Crystal & Symmetry & Functional & Remark & Energy of mixing ΔE_mix (reference states: GeSSe and GeTeSe, both in space group P21/c) [meV atom⁻¹] \\
\hline
monoclinic ordered GeTe0.5S0.5Se & No. 4 & LDA & doubtful: it includes the strain energy of another functional's geometry & 12.03 \\